D024 HfPd3 in P63/mmc | r2SCAN | interband part of Im ε(ω) at a photon energy of 0.5 eV 10 | interband part of Im ε(ω) at a photon energy of 0.75 eV 8.4 | interband part of Im ε(ω) at a photon energy of 1 eV 11 | interband part of Im ε(ω) at a photon energy of 1.25 eV 16 | interband part of Im ε(ω) at a photon energy of 1.5 eV 17 | interband part of Im ε(ω) at a photon energy of 2 eV 27